Computed values

crystal	symmetry	system	method	result
Ta₃Nb₂VN₆	No. 143	+2.4% biaxial strain in the (0001) plane, other dimensions held	r²SCAN	density of states N(E) averaged over approximately E_F ± 0.4 eV 0.146 states/eV per atom; E_strain 28.11 meV atom⁻¹; average in-plane normal stress (+ tensile, − compressive) 16.12 GPa
LaAl₂B	No. 180	-	PBE	average volume per atom 18.8 Å³ per atom
BaAl2HfO6	P4/mmm	at 10 GPa	PET-MAD-S 1.6 (machine-learned potential)	average volume per atom 9.9 Å³ per atom
ordered Ag₂Sb₀.₇₅As₀.₂₅	No. 99	-	SevenNet-l3i5 (machine-learned potential)	average volume per atom 21.0 Å³ per atom